Simulation summary

MgCd2ZnSe4 (P3m1, No. 156)
functional: vdW-DF3-opt1
hole mass (harmonic mean over directions): 0.255 m_e

Sr2BaCa3N2Sb2 (Fmmm, No. 69)
functional: r2SCAN
hole mass (harmonic mean over directions): 0.267 m_e
shear modulus (Hill average): 43.06 GPa
Young's modulus (Hill average): 101.8 GPa
energy of mixing from SrCa2NSb and SrBa2NSb in the P4/mmm structure: 25.95 meV/atom
Poisson's ratio (Hill average): 0.182
longitudinal speed of sound in a polycrystal: 4.992 km/s

Cs3Bi3S3TeSe2 (Cm, No. 8)
functional: r²SCAN+rVV10
remark: doubtful
hole mass (harmonic mean over directions): 0.786 m_e

RbNa2Au3Bi2 (R-3m, No. 166)
functional: SOGGA11
remark: doubtful: the gap is so narrow that the bands may be inverted
hole mass (harmonic mean over directions): 0.112 m_e

β-diarsenic tritelluride, two-dimensional (2D) nanosheet, 1-layer
functional: rVV10
hole mass (harmonic mean over directions): 0.263 m_e

GaAlSe3 (Cmc21, No. 36)
functional: r²SCAN+D3(BJ)
hole mass (harmonic mean over directions): 0.696 m_e
shear modulus (Hill average): 15.98 GPa
Young's modulus (Hill average): 42.11 GPa
Poisson's ratio (Hill average): 0.318

CuBSSe (Cc, No. 9)
functional: BEEF-vdW
hole mass (harmonic mean over directions): 0.426 m_e

Li3AcAsP (C2/m, No. 12)
functional: HISS
hole mass (harmonic mean over directions): 0.370 m_e
shear modulus (Hill average): 42.24 GPa
Young's modulus (Hill average): 101.0 GPa
highest zone-centre vibration of the computed cell: 424.5 cm⁻¹
Poisson's ratio (Hill average): 0.195
longitudinal speed of sound in a polycrystal: 4.730 km/s